Simulation summary

Na$_{4}$RuIrO$_{6}$ [C2] (+1.5% uniaxial strain along [100]) was studied in GGA-PBE, where its net magnetization equals 0.2 μB per atom.
Within Tersoff (force field), 4H-SiC (-0.8% uniaxial strain along [0001]) is found to have a ΔE vs. the undeformed cell of 1.107 meV/atom and a stress along the uniaxial loading direction (positive for tension) of -4.297 GPa.
Y$_{2}$TaNbO$_{8}$ [Immm] (at 5 GPa) was studied in HSE06@PBE, where its computed smallest direct gap equals 4.464 eV.
Within r²SCAN, NaCl-type SnSb (+1% uniaxial strain along [001]) (remark: without LO-TO splitting) is found to have a top zone-centre optical mode of 76 cm⁻¹.
Within PBE0@PBE, a freestanding sheet of AuAlSe$_{2}$ (+3% biaxial strain in its plane) (remark: doubtful) is found to have an ionization potential (IP) of 6.3 eV.
TaWS2Se2 [P3m1] (+1.5% biaxial strain in the (0001) plane) was studied in vdW-DF-C09 (remark: doubtful: the average over energy may be far from the value at the Fermi level itself, and can even change the other way), where its D(E) averaged from about 0.2 eV below to about 0.2 eV above E$_{F}$ equals 0.453 states/eV per atom.
Ta$_{5}$NbN$_{6}$ [Cm] (+3% uniaxial strain along [100], other dimensions held) was studied in GGA-PBEsol, where its ΔE vs. the undeformed cell equals 16.52 meV/atom and its stress along the uniaxial loading direction (positive for tension) equals 15.20 GPa.
Within PBE0@PBE, K2WO4 [C2/m] is found to have a computed band gap of 7.0 eV.